First-principles data

With r²SCAN, we obtain for interstitial manganese in B20 RuSi a shortest Mn–Si separation, defect charge +3 of 2.08 Å and a shortest Mn–Si separation, defect charge -1 of 2.09 Å.